DFT results

When a Cr atom occupying a vanadium lattice site in orthorhombic VCa3N3 [Cmcm, orthorhombic] (1 in 4) is calculated with LDA, the computed energy gap between occupied and unoccupied states is 0.000 eV.